The reaction C6H4N3* + H* → benzotriazole at a full inhibitor layer of benzotriazole (bound by benzotriazole + OH* → C6H4N3* + H2O; 4.2 per nm²) on a-HfO2 with a surface OH coverage of 6.7 per nm² (1.19 nm² cell) was studied in r2SCAN+rVV10 (remark: one patch of a glass that a learned potential made), where its Bader net atomic charge of the reacting Hf at the saddle point equals 2.67 e, its Bader net atomic charge of the reacting O at the saddle point equals -1.32 e and its Bader net atomic charge of the reacting H at the saddle point equals 0.59 e.

Within rev-vdW-DF2//r2SCAN+rVV10, GaCl3 adsorbed on a full inhibitor layer of butanethiol (bound by BuSH → C4H9S* + ½ H2; 5.6 per nm²), less one molecule per cell, on bare TiN(100) (1.78 nm² cell) (remark: not checked against measurements; the reference layer relaxed to a lower form) is found to have an energy of molecular adsorption, with negative values meaning bound of -0.42 eV.